Task: estimate the r2SCAN meta-GGA result for Al2Ag3Zr2 (space group Cmmm, #65).
Answer: mean Bader effective charge QB of Zr 1.10 e, mean Bader effective charge QB of Ag -0.45 e and mean Bader effective charge QB of Al -0.42 e

Q: What does r²SCAN+rVV10 give for C10H8Br2Cl2CuN2 (space group P21/c, #14)?
A: The mean Bader effective charge QB of N is -1.32 e, the mean Bader effective charge QB of H is 0.12 e, the mean Bader effective charge QB of Cu is 0.96 e, the mean Bader effective charge QB of C is 0.23 e, the mean Bader effective charge QB of Br is -0.57 e and the mean Bader effective charge QB of Cl is -0.22 e.

Q: What does r²SCAN+rVV10 give for Cs2LiAmAt6 (space group Fm-3m)?
A: The mean Bader effective charge QB of Cs is 0.84 e, the mean Bader effective charge QB of Li is 0.90 e, the mean Bader effective charge QB of Am is 1.58 e and the mean Bader effective charge QB of At is -0.69 e.

Q: What does r2SCAN meta-GGA give for GaPd6Ge (space group I-42m, #121)?
A: The mean Bader effective charge QB of Pd is -0.21 e, the mean Bader effective charge QB of Ga is 0.70 e and the mean Bader effective charge QB of Ge is 0.58 e.

Q: What does r²SCAN+rVV10 give for PaSc2Tl2Se6 (space group C2/m, #12)?
A: The mean Bader effective charge QB of Tl is 0.60 e, the mean Bader effective charge QB of Sc is 1.80 e, the mean Bader effective charge QB of Pa is 2.09 e and the mean Bader effective charge QB of Se is -1.15 e.

Q: What does r2SCAN meta-GGA give for Al8Ir4B (space group I41/acd, #142)?
A: The mean Bader effective charge QB of Ir is -4.04 e, the mean Bader effective charge QB of Al is 2.02 e and the mean Bader effective charge QB of B is 0.02 e.

Q: What does r²SCAN+rVV10 give for Sr2SbO2Te2 (space group C2/m, #12)?
A: The mean Bader effective charge QB of Sr is 1.55 e, the mean Bader effective charge QB of Sb is 1.38 e, the mean Bader effective charge QB of O is -1.38 e and the mean Bader effective charge QB of Te is -0.86 e.

Task: estimate the r2SCAN meta-GGA result for MgLiSbO4 (space group Imma, #74).
Answer: mean Bader effective charge QB of Li 0.91 e, mean Bader effective charge QB of Mg 1.75 e, mean Bader effective charge QB of Sb 2.98 e and mean Bader effective charge QB of O -1.41 e

Q: What does r2SCAN meta-GGA give for MnUB4 (space group Pbam, #55)?
A: The mean Bader effective charge QB of U is 1.68 e, the mean Bader effective charge QB of Mn is 0.61 e and the mean Bader effective charge QB of B is -0.57 e.

Q: What does r2SCAN meta-GGA give for Ni3Co3Se8 (space group R-3m)?
A: The mean Bader effective charge QB of Ni is 0.41 e, the mean Bader effective charge QB of Co is 0.55 e and the mean Bader effective charge QB of Se is -0.36 e.

Task: estimate the r2SCAN meta-GGA result for RuGaSr2O6 (space group Fm-3m, #225).
Answer: mean Bader effective charge QB of Sr 1.64 e, mean Bader effective charge QB of Ga 2.06 e, mean Bader effective charge QB of Ru 2.12 e and mean Bader effective charge QB of O -1.24 e

Q: What does r2SCAN meta-GGA give for B20 RhSi?
A: The mean Bader effective charge QB of Rh is -0.80 e and the mean Bader effective charge QB of Si is 0.80 e.

Task: estimate the r2SCAN meta-GGA result for Pd6ZrY (space group P4/mmm, #123).
Answer: mean Bader effective charge QB of Y 1.72 e, mean Bader effective charge QB of Zr 1.81 e and mean Bader effective charge QB of Pd -0.59 e

Task: estimate the r2SCAN meta-GGA result for Sc2CoZn (space group Fm-3m).
Answer: mean Bader effective charge QB of Sc 1.44 e, mean Bader effective charge QB of Co -1.54 e and mean Bader effective charge QB of Zn -1.33 e

Task: estimate the r2SCAN meta-GGA result for Y6Au2S (space group P21/c).
Answer: mean Bader effective charge QB of Y 1.24 e, mean Bader effective charge QB of Au -2.84 e and mean Bader effective charge QB of S -1.76 e

Task: estimate the r2SCAN meta-GGA result for Mn2Pr2O3Se2 (space group I4/mmm, #139).
Answer: mean Bader effective charge QB of Pr 2.12 e, mean Bader effective charge QB of Mn 1.26 e, mean Bader effective charge QB of O -1.39 e and mean Bader effective charge QB of Se -1.30 e